Simulation summary

hybrid DFT (HSE06) gives a disordered solid solution of ZnAl0.5V1.5O4 (I4_1/a) a theoretical energy gap of 2.81 eV.
r²SCAN+U gives orthorhombic NiZn2O4 (Imma) a theoretical energy gap of 0.00 eV.
hybrid DFT (HSE06) gives a random alloy of As2Te2.667Se0.333 (C2/m) a theoretical energy gap of 0.78 eV.
r²SCAN+rVV10 predicts that Ba4PdP (P2/m) has a theoretical energy gap of 0.00 eV.
DFT (r2SCAN) gives monoclinic CaTe2O5 (P2_1/c) a theoretical energy gap of 3.89 eV.
hybrid DFT (HSE06) gives a random alloy of Ni0.625Mg0.375O (Fm-3m) a theoretical energy gap of 4.77 eV.
hybrid DFT (HSE06) gives a random alloy of CuAl0.625Ga0.375Te2 (I-42d) a theoretical energy gap of 1.80 eV.
r²SCAN+rVV10 predicts that rhombohedral InGeTe2 (R-3m) has a theoretical energy gap of 0.00 eV.
r²SCAN+rVV10 predicts that Sr3Rh (Cmcm) has a theoretical energy gap of 0.00 eV.
hybrid DFT (HSE06) predicts that a disordered solid solution of Sr1.5Ba0.5Ti6O13 (C2/m) has a theoretical energy gap of 1.37 eV.
hybrid DFT (HSE06) gives a random alloy of Ca3Ge0.619Sn0.381O (Pm-3m) a theoretical energy gap of 0.44 eV.
hybrid DFT (HSE06) predicts that a disordered solid solution of InSb0.511P0.489 (F-43m) has a theoretical energy gap of 0.58 eV.
hybrid DFT (HSE06) predicts that a disordered solid solution of Gd0.25Y1.75O3 (Ia-3) has a theoretical energy gap of 5.56 eV.
hybrid DFT (HSE06) gives a disordered solid solution of Gd1.75La0.25O3 (Ia-3) a theoretical energy gap of 5.15 eV.
r²SCAN+U gives gillespite-type CrCaSi4O10 a theoretical energy gap of 3.33 eV.
DFT (r2SCAN) gives Pm3SmO6 (R-3) (remark: 4f levels left out) a theoretical energy gap of 4.28 eV.
DFT (r2SCAN) predicts that weberite-type TaY3O7 (C222_1) has a theoretical energy gap of 4.09 eV.
hybrid DFT (HSE06) gives a disordered solid solution of Cu2HgGe0.733Sn0.267S4 (I-42m) a theoretical energy gap of 0.97 eV.
hybrid DFT (HSE06) gives a random alloy of CuAl0.125Ga0.875Te2 (I-42d) a theoretical energy gap of 1.45 eV.
hybrid DFT (HSE06) predicts that a disordered solid solution of ZnTe0.067O0.933 (F-43m) has a theoretical energy gap of 1.09 eV.
DFT (r2SCAN) gives hexagonal Co12Sc2P7 (P-6) a theoretical energy gap of 0.00 eV.
hybrid DFT (HSE06) gives a disordered solid solution of InAs0.511P0.489 (F-43m) a theoretical energy gap of 0.89 eV.
hybrid DFT (HSE06) gives a random alloy of Hf0.65Zr0.35Se3 (P21/m) a theoretical energy gap of 0.99 eV.
hybrid DFT (HSE06) predicts that a disordered solid solution of Rh0.5V1.5O3 (C2/c) has a theoretical energy gap of 2.29 eV.
DFT (r2SCAN) predicts that B1 HoS (remark: 4f levels left out) has a theoretical energy gap of 0.00 eV.
hybrid DFT (HSE06) predicts that a disordered solid solution of CdTe0.9Se0.1 (P6_3mc) has a theoretical energy gap of 1.55 eV.
hybrid DFT (HSE06) gives a disordered solid solution of MgSiAs1.5P0.5 (I-42d) a theoretical energy gap of 1.82 eV.
DFT (r2SCAN) gives cubic Hf6ScN8 (Fm-3m) a theoretical energy gap of 0.00 eV.
hybrid DFT (HSE06) predicts that a disordered solid solution of Ga0.5In0.5Se (P6_3/mmc) has a theoretical energy gap of 1.47 eV.
hybrid DFT (HSE06) predicts that a disordered solid solution of Sr2Mg0.75Ca0.25WO6 (I4/m) (remark: The cell didn't keep the structure that is given, since the atoms of one kind of site moved 0.30 Å together, so its values are those of a distorted form) has a theoretical energy gap of 4.54 eV.
hybrid DFT (HSE06) gives a disordered solid solution of Zn0.875Ni0.125WO4 (P2/c) a theoretical energy gap of 4.31 eV.
hybrid DFT (HSE06) gives a disordered solid solution of Hf0.5Zr0.5O2 (P2_1/c) a theoretical energy gap of 5.35 eV.